Calculated properties

Br4Cl2K2Nb (001) (C2/m), 11.8 Å film by PBEsol+DMFT => maximum dynamically screened moment of a d shell in the paramagnetic state 0.932 μB, maximum instantaneous local moment of a d shell 1.638 μB
Co8W (001) (I4/mmm), 3.5 Å film by PBEsol+DMFT => maximum dynamically screened moment of a d shell in the paramagnetic state 0.932 μB, maximum instantaneous local moment of a d shell 1.629 μB, quasiparticle mass renormalization 2.821
stannite Cu2GeHgS4 (I-42m), Nb substitutional on Hg, 1 in 5 by PBEsol+DMFT => maximum dynamically screened moment of a d shell in the paramagnetic state 1.010 μB, maximum instantaneous local moment of a d shell 1.752 μB
BHO4Zn2 (P2_1), Cu substitutional on Zn (site 2 of 2), 1 in 8 by PBEsol+DMFT => maximum dynamically screened moment of a d shell in the paramagnetic state 0.959 μB, maximum instantaneous local moment of a d shell 0.986 μB
Sc3TaCo4 (P4/mmm), neutral Sc-on-Ta antisite, 32-atom cell by PBEsol+DMFT => maximum dynamically screened moment of a d shell in the paramagnetic state 0.394 μB, maximum instantaneous local moment of a d shell 1.474 μB
Mn2O8WZr (010) (Cmmm), 10.5 Å film by PBEsol+DMFT (remark: not the ground state) => maximum dynamically screened moment of a d shell in the paramagnetic state 3.916 μB, maximum instantaneous local moment of a d shell 3.993 μB
ZrCr6P4 (P-6m2), neutral Zr-on-Cr antisite (11-fold site), 33-atom cell by PBEsol+DMFT => maximum dynamically screened moment of a d shell in the paramagnetic state 0.994 μB, maximum instantaneous local moment of a d shell 2.175 μB
Ir2Co8NiPt (C2) by PBEsol+DMFT => maximum dynamically screened moment of a d shell in the paramagnetic state 0.835 μB, maximum instantaneous local moment of a d shell 1.648 μB, quasiparticle mass renormalization 2.033
triiron aluminide (Fe3Al), (10-10) slab, about 9 Å thick ({10-10} on the underlying hexagonal axes), with Ni for the outermost Fe by PBEsol+DMFT => maximum dynamically screened moment of a d shell in the paramagnetic state 1.863 μB, maximum instantaneous local moment of a d shell 2.366 μB, quasiparticle mass renormalization 3.810
Al4CuTi (I4/mmm), Hf substitutional on Ti, 1 in 4 by PBEsol+DMFT => maximum dynamically screened moment of a d shell in the paramagnetic state 0.414 μB, maximum instantaneous local moment of a d shell 1.707 μB
CoNiPt2 (P4/mmm) by PBEsol+DMFT => maximum dynamically screened moment of a d shell in the paramagnetic state 1.448 μB, maximum instantaneous local moment of a d shell 1.857 μB, quasiparticle mass renormalization 2.597
PdNiSb (F-43m), (110) surface, 4.1 Å film by PBEsol+DMFT => maximum dynamically screened moment of a d shell in the paramagnetic state 0.163 μB, maximum instantaneous local moment of a d shell 0.989 μB, quasiparticle mass renormalization 1.408
Co2P2Y (P-3m1) by PBEsol+DMFT => maximum dynamically screened moment of a d shell in the paramagnetic state 0.142 μB, maximum instantaneous local moment of a d shell 1.407 μB
CoGa2Hf6 (P-62m), Mo substitutional on Hf (13-fold site), 16.7% Mo by PBEsol+DMFT => maximum dynamically screened moment of a d shell in the paramagnetic state 0.243 μB, maximum instantaneous local moment of a d shell 1.803 μB
β-B4FeO7, Al substitutional on B (site 2 of 2), 1 in 16 by PBEsol+DMFT => maximum dynamically screened moment of a d shell in the paramagnetic state 3.880 μB, maximum instantaneous local moment of a d shell 3.895 μB
Ti3VTe8 (R-3m) by PBEsol+DMFT => maximum dynamically screened moment of a d shell in the paramagnetic state 1.732 μB, maximum instantaneous local moment of a d shell 2.414 μB
NiP2Si (P3m1), Ge substitutional on Si, 1 in 9 by PBEsol+DMFT => maximum dynamically screened moment of a d shell in the paramagnetic state 0.077 μB, maximum instantaneous local moment of a d shell 1.014 μB
Al8Cr4La (C2/m) by PBEsol+DMFT => maximum dynamically screened moment of a d shell in the paramagnetic state 0.997 μB, maximum instantaneous local moment of a d shell 2.252 μB
Co3Pd2Pt (100) (C2/m), 5.5 Å film by PBEsol+DMFT => maximum dynamically screened moment of a d shell in the paramagnetic state 1.905 μB, maximum instantaneous local moment of a d shell 1.992 μB
Co5Ni4 (I4/mmm), neutral vacancy on the Co sublattice (next to 8 Co and 4 Ni), 27-atom cell by PBEsol+DMFT => maximum dynamically screened moment of a d shell in the paramagnetic state 1.025 μB, maximum instantaneous local moment of a d shell 1.682 μB
BiIMnSe2 (C2/m), Sb substitutional on Bi, 1 in 6 by PBEsol+DMFT (remark: not the ground state) => maximum dynamically screened moment of a d shell in the paramagnetic state 4.842 μB, maximum instantaneous local moment of a d shell 4.858 μB
GaS (R-3m), Ni substituting for S, 1 in 14 by PBEsol+DMFT => maximum dynamically screened moment of a d shell in the paramagnetic state 0.004 μB, maximum instantaneous local moment of a d shell 0.593 μB
iron tetranitride (FeN4) (P-1) by PBEsol+DMFT => maximum dynamically screened moment of a d shell in the paramagnetic state 0.262 μB, maximum instantaneous local moment of a d shell 1.332 μB
Ni4O8Sr (R-3m) by PBEsol+DMFT => maximum dynamically screened moment of a d shell in the paramagnetic state 1.679 μB, maximum instantaneous local moment of a d shell 1.774 μB
rutile VO2 (P42/mnm), (110) surface, 6.4 Å film by PBEsol+DMFT => maximum dynamically screened moment of a d shell in the paramagnetic state 0.749 μB, maximum instantaneous local moment of a d shell 1.632 μB, quasiparticle mass renormalization 2.431
Cl2H2MnO (100) (Pnma), 4.4 Å film by PBEsol+DMFT => maximum dynamically screened moment of a d shell in the paramagnetic state 4.882 μB, maximum instantaneous local moment of a d shell 4.894 μB
Al2Co2IrMn2Rh (P-4m2) by PBEsol+DMFT => maximum dynamically screened moment of a d shell in the paramagnetic state 3.491 μB, maximum instantaneous local moment of a d shell 3.670 μB
V2CrS6 (C2/m), sheet, 1 layer by PBEsol+DMFT => maximum dynamically screened moment of a d shell in the paramagnetic state 2.579 μB, maximum instantaneous local moment of a d shell 2.955 μB
VCu2, (101) film, about 10 Å thick ({331} on the underlying cubic axes) by PBEsol+DMFT => maximum dynamically screened moment of a d shell in the paramagnetic state 1.020 μB, maximum instantaneous local moment of a d shell 2.234 μB, quasiparticle mass renormalization 1.564
Fe3Ni3Pt2 (P4mm) by PBEsol+DMFT => maximum dynamically screened moment of a d shell in the paramagnetic state 2.569 μB, maximum instantaneous local moment of a d shell 2.795 μB
CoIr2 (001) (C2/m), 12.0 Å film by PBEsol+DMFT => maximum dynamically screened moment of a d shell in the paramagnetic state 1.029 μB, maximum instantaneous local moment of a d shell 1.734 μB, quasiparticle mass renormalization 1.818
AlMnRuTi (F-43m), Co substitutional on Mn, 1 in 8 by PBEsol+DMFT => maximum dynamically screened moment of a d shell in the paramagnetic state 2.582 μB, maximum instantaneous local moment of a d shell 2.974 μB